compound, case, theory, remark, "adsorption energy of the intact molecule, negative when bound [eV]"
bare W(110), "triisobutylaluminium adsorbed on a full inhibitor layer of (dimethylamino)trimethylsilane (bound by SiMe3(NMe2) → SiC5H14N* + ½ H2; 2.0 per nm²), less one molecule per cell,, 1.48 nm² cell", r²SCAN+rVV10, not checked against measurements, -2.02
OH-terminated amorphous SiO₂ (4.1 OH nm⁻²), "SiH2I2 adsorbed on a full inhibitor layer of (dimethylamino)trimethylsilane (bound by SiMe3(NMe2) + H* → SiC3H9* + C2H7N; 2.8 per nm²), less one molecule per cell,, 1.45 nm² cell", r²SCAN+rVV10, not checked against measurements; one patch of a glass that a learned potential made; the slab has a lower form, -0.51
"amorphous HfO2 with 6.7 OH per nm², carrying the product of O-H* + MoCp2H2 → O-MoH(C5H5)2* + H2", "H2 adsorbed, 1.19 nm² cell", r²SCAN+rVV10, not checked against measurements; one patch of a glass that a learned potential made; the reference surface relaxed to a lower form, -0.12
clean Cu(111) surface, "tricarbonyl(1,3-cyclohexadiene)ruthenium adsorbed on a full inhibitor layer of pyridine (bound by pyridine → C5H4N* + ½ H2; 4.7 per nm²), less one molecule per cell,, 1.48 nm² cell", optB88-vdW//r²SCAN+rVV10, not checked against measurements, -0.85
β-Si₃N₄(0001) with Cl and NH coverages of 6.0 and 6.0 nm⁻², "MoF6 adsorbed, 1.50 nm² cell", r²SCAN+rVV10, not checked against measurements, -0.25
OH-terminated amorphous Al₂O₃ (7.2 OH nm⁻²), "bis(acetylacetonato)dioxomolybdenum adsorbed on a full inhibitor layer of aniline (bound by aniline + OH* → C6H6N* + H2O; 4.5 per nm²), less one molecule per cell,, 1.11 nm² cell", r²SCAN+rVV10, not checked against measurements; crowded by its periodic images; one patch of a glass that a learned potential made; the slab has a lower form, -0.86
TiN(100) (clean surface), "H2 adsorbed on a full inhibitor layer of diethyl sulfide (bound by Et2S → C2H5S* + C2H5*; 2.2 per nm²), 1.78 nm² cell", rev-vdW-DF2//r²SCAN+rVV10, r2SCAN+rVV10 missed its lab check on layers' densities and losses, -0.09
bare Ru(0001), "tricarbonyl(trimethylenemethane)ruthenium adsorbed on a full inhibitor layer of (3-aminopropyl)triethoxysilane (bound by APTES → SiC9H22NO3* + ½ H2; 1.3 per nm²), less one molecule per cell,, 1.57 nm² cell", r²SCAN+rVV10, not checked against measurements, -1.14